DFT results

MoTeSe [Cm] | rev-vdW-DF2 (remark: doubtful: it includes the strain energy of another functional's geometry) | enthalpy of formation: -0.4 eV per atom
Zr₃TiAu₄Al₄ [C2/m] | DFT (PBEsol) | enthalpy of formation: -0.6 eV per atom
PdTa₂S₄Se₂ [C2/m] | rVV10 | enthalpy of formation: -0.9 eV per atom
GaAlSb₂ [C2/m] | SCAN (remark: doubtful: it includes the strain energy of another functional's geometry) | enthalpy of formation: -0.1 eV per atom
MgTeO₄ [I-4] | hybrid DFT (HSE06) | enthalpy of formation: -1.4 eV per atom
CsRhTe2 [R-3m] | LAK | enthalpy of formation: -0.7 eV per atom
MgIn2SiO6 [R-3] | hybrid DFT (HSE06) | enthalpy of formation: -2.1 eV per atom
CdZn₂O₃ [Cmc2₁] | TM (remark: doubtful: it includes the strain energy of another functional's geometry) | enthalpy of formation: -1.3 eV per atom
Ag₃AlGa₂Se₆ [P31m] | hybrid DFT (HSE06) | enthalpy of formation: -0.5 eV per atom
TaNbSi [Fmmm] | DFT (PBEsol) | enthalpy of formation: -0.6 eV per atom
RhPt2Ga2 [P-3m1] | AM05 | enthalpy of formation: -0.5 eV per atom
TiTa₂W₃ [P2/m] | BEEF-vdW | enthalpy of formation: 0.0 eV per atom
BaIr₂O₆ [P-31m] | MS-B86bl | enthalpy of formation: -1.1 eV per atom
HfTiAu₂ [P4mm] | DFT (LDA) | enthalpy of formation: -0.5 eV per atom
K2BeGeCl6 [R3] | MS-B86bl | enthalpy of formation: -1.5 eV per atom
NbRh₂Cu [P4/mmm] | DFT (LDA) | enthalpy of formation: -0.4 eV per atom